With detailed balance with unit sticking on RPBE//rev-vdW-DF2, we obtain for the Al(N(CH₃)₂)F₂ adsorbate on the Al-terminated ZrAl₃(110) surface (D0₂₃ structure) (remark: the same calculation in rev-vdW-DF2 missed its lab check on binding energies) a log10 of the rate constant for desorption in s⁻¹ at 200 °C of 1.2, a log10 of the rate constant for desorption in s⁻¹ at 300 °C of 4.1 and a log10 of the rate constant for desorption in s⁻¹ at 400 °C of 6.2.
Calculations on a Ge dangling bond (backed by two Ge and one O) near the interface of GeO2 on Ge(001) (0.9 Å into the Ge from interface 1, total charge 0, reaction: Ge-H + NH3 → Ge-NH2 + H2) with r²SCAN+rVV10 (remark: one path at one site in one model; the bonds that change differ from those named; an end point may not be fully relaxed; may include a change elsewhere in the stack; the path dips below its start; not checked against measurements) yield an energy of the initial state with respect to a lone neutral passivated site and a free NH₃ molecule of 0.21 eV.
Calculations on the recoil ejection of O from the surface of fluorinated anatase TiO2(101), with 5.2 terminal F and 5.2 bridging F per nm² (11.64 eV primary knock-on atom O, 1.99 Å deeper than the outermost atom, 3 O–Ti bonds to the slab, directed along the normal toward vacuum, 1.16 nm² cell, 0 K, one simulation) with r²SCAN molecular dynamics yield a displacement of O along the outward surface normal after 4.6 fs of 0.54 Å, a displacement of O along the outward surface normal after 9.59 fs of 1.07 Å, a displacement of O along the outward surface normal after 14.62 fs of 1.51 Å, a displacement of O along the outward surface normal after 22.68 fs of 2.04 Å, a displacement of O along the outward surface normal after 32.88 fs of 2.57 Å and a displacement of O along the outward surface normal after 43.87 fs of 3.00 Å.
With LC-ωPBE-D3(BJ)/SMD//B3LYP-D4, we obtain for the aqueous cleavage of the Si-O bond of Si(OH)3-OSi(OH)F2 (a cluster model of SiO2) by water (helped by H3PO4) (3 further explicit waters, etchant at 1 mol/L, associative path) (remark: this method missed its lab check) a per-bond log10 TST rate (rate in s⁻¹) for 1 M etchant at T = 25 °C of 0.3.
Calculations on the ligand transfer F* + Zn(CH3)2 → CH3* + ZnF(CH3), which hands CH3 to a top Al atom (originally bonded to 4 F and 2 O) on a-AlOF (surface area of 1.39 nm² per cell) with r²SCAN+rVV10 (remark: this method missed its lab check on barriers; a higher saddle may lie on the way; a lower path may exist; one site of one small amorphous model; the barrier may be largely the molecule's release from another site; the starting site has a lower form) yield a ΔE‡ relative to the adsorbed state of 1.16 eV, a transition-state energy relative to the separated reactants of 0.38 eV and a reverse barrier height referenced to the adsorbed products of 0.98 eV.
With DD-PBE0 on HSE06 geometries, we obtain for the (Y_Al + Oᵢ) complex in sapphire (Al₂O₃) (charge +1, spin 1/2, about C1 symmetry, nucleus: Al with 6 O at 1.79 to 2.09 Å, 2.71 Å from the atom with the most spin) an aluminum-27 nuclear quadrupole coupling eQV_zz/h of 4.33 MHz and a Voronoi spin population of the atom of 0.001 electrons.
With r²SCAN+rVV10, we obtain for the reaction GaCl(g) + H* → GaHCl* (insertion in a surface bond) at a surface N atom on H-covered AlN(0001̄) (H on three of every four top atoms, 1.00 nm² cell) (remark: not checked against measurements) a transition-state energy above the adsorbed reactants of 1.72 eV, a transition-state energy relative to the separated reactants of 0.23 eV and an E_a,rev of 1.22 eV.
Calculations on cubic ZrC [Fm3̄m] (fully relaxed (110)[11̄0] shear deformation) with r2SCAN (remark: past the first instability in r2SCAN) yield a τ_true(γ = 14%) of 22.0 GPa, a τ_true(γ = 17.5%) of 25.4 GPa, a τ_true(γ = 21%) of 27.7 GPa, a τ_true(γ = 24.5%) of 29.0 GPa, a τ_true(γ = 28%) of 29.6 GPa and a τ_true(γ = 31.5%) of 29.1 GPa.
Calculations on the point defect Ti_B in cubic BN [F4̄3m] (charge 0, spin 1/2, about D2d symmetry, nucleus: B with 4 N at 1.52 to 1.58 Å, 2.62 Å from the atom with the most spin, mean of 8 alike) with DD-PBE0 on HSE06 geometries yield an isotropic hyperfine parameter a for ¹¹B of 12.0 MHz, a b(¹¹B) (A∥ = a + 2b) of 1.39 MHz, a ¹¹B nuclear quadrupole coupling eQV_zz/h of 0.40 MHz and a Voronoi spin population of the atom of 0.008 electrons.
Calculations on the reaction SiCH3* + H* → CH4* + Si* on Ni/Si-terminated NiSi(010) (axes b < a < c) with RPBE//rev-vdW-DF2 (remark: not checked against measurements) yield a reaction energy with each species adsorbed separately of 0.43 eV.
Calculations on an unbroken Ge-Si bond near the SiO₂-on-Ge(001) interface (a-SiO₂ side, 0.2 Å from interface 2, local coordination 2 Ge + 1 O + 1 Si) with HSE06 (remark: one site in one model; shallow levels aren't counted; a lower state of another sort isn't counted) yield a charge state stable for all Fermi levels in the Ge band gap of 0.00 e.
Calculations on a C atom (bonded to H and 2 O) of intact adsorbed HCOOH on monoclinic HfO₂ with a fluorinated (001) face carrying bridging fluorine at an areal density of 7.6 nm⁻² (coverage = 0.95/nm2) with r²SCAN on r²SCAN+rVV10 geometries (remark: one of several forms of this termination; the surface is metastable, as it has a lower form) yield a ground-state QTAIM charge of C of 1.68 e.
Calculations on the (Fe_Ga + Li_Ga) complex in GaN (minimum-energy configuration at every charge state) with DD-r²SCAN (remark: the spin is unsure; not checked against measurements) yield a lowest eigenvalue of the elastic dipole tensor in charge state 0 (positive for lattice expansion) of 2.1 eV, a second-largest principal component of the elastic dipole tensor for charge state 0 (positive if the defect expands the lattice) of 3.9 eV and a largest principal value of the elastic dipole tensor in charge state 0 (positive for lattice expansion) of 6.3 eV.
With r²SCAN+rVV10 on rescaled r²SCAN geometries, we obtain for interstitial Br in Al [Fm-3m] (under 1 bar of Br2, if no compound forms) (remark: not checked against measurements; the small cell strains the interstitial, raising its energy) a log10 of the bromine solubility (atoms per host atom) at 100 °C of -68.6, a log10 of the bromine solubility (atoms per host atom) at 400 °C of -40.0 and a log10 of the bromine solubility (atoms per host atom) at 800 °C of -26.7.
Calculations on the point defect Mnᵢ in orthorhombic ZrSi₂ [Cmcm] with RPBE on r²SCAN geometries (remark: not checked against measurements) yield a dissolution energy of Mn, referenced to bulk Mn of -0.49 eV.
Calculations on an ordered monolayer of C6H6O (R-OH → RO* + ½ H2, R = phenyl) on bare Mo(110) surface (molecules packed at 4.09 per nm², 2 to a cell) with optB88-vdW on rev-vdW-DF2 geometries (remark: this kind of calculation missed its lab check; such changes were mostly too negative; noisy by about 0.05 eV; a ring has leant over, and binds through its carbons) yield a ΔΦ of -1.12 eV.